DFT results

V_O in a-Ga-Zn-O (Ga:Zn = 5:1), Fermi level at the conduction band minimum, against ½O2 by HSE06 (relaxed in HSE06) (remark: a learned potential made the glass; not checked against measurements) -> site-to-site variation (standard deviation) of ΔH_f for the defect with charge +2 0.56 eV